Calculated properties

Task: estimate the GFN1-xTB (tight binding) result for an atomically thin sheet of lead(II) selenide (+2% biaxial strain in its plane).
Answer: lowest Γ-point phonon frequency excluding acoustic modes (imaginary reported as negative) -35.80 cm-1

Q: What does r2SCAN+D3(BJ) give for PbSnI6 [R3] (-2.4% uniaxial strain along [11-20], other dimensions held)?
A: The hole effective mass (harmonic mean over directions) is 0.968 m_0, the energy relative to the unstrained structure is 1.720 meV/atom and the σ (uniaxial, tension positive) is -0.534 GPa.

Q: What does HSE06 hybrid DFT give for aluminum nitride?
A: The theoretical energy gap is 5.87 eV.
When it is measured, the band gap is 6.23 eV (wurtzite, direct).

Task: estimate the DFT (PBE) result for copper(I) aluminate [P3m1] (on the lattice of CuGaO2).
Answer: electronic density of states near the Fermi level (within about 0.2 eV) 0.367 states/eV per atom and ⟨v$_F$⟩ 1.308 10⁵ m/s

Task: estimate the MACE-MPA-0+D3(BJ) (machine-learned potential) result for AgInSTe [P1] (P1 order with 58% unlike pairs).
Answer: Voigt–Reuss–Hill shear modulus 10.45 GPa, polycrystalline Young's modulus (Hill) 29.05 GPa, max. Γ phonon freq. (computed cell) 293.0 cm-1, E − E(I212121 ordering) 1.714 meV/atom, polycrystalline Poisson's ratio ν (Hill average) 0.391 and polycrystalline longitudinal sound velocity 3.241 km/s

Q: What does SCAN give for CuAu-ordered GaP$_{0.5}$As$_{0.5}$?
A: The atomic volume is 21.5 Å^3/atom.

Q: What does PET-OMat-S (machine-learned potential) give for GaCrP [P-62m]?
A: The bulk elastic modulus is 146 GPa.

Task: estimate the BLYP result for HfNb$_2$V$_3$N$_6$ [P3m1] (+1% uniaxial strain along [11-20]).
Answer: electronic density of states near the Fermi level (within about 0.4 eV) 0.402 states/eV per atom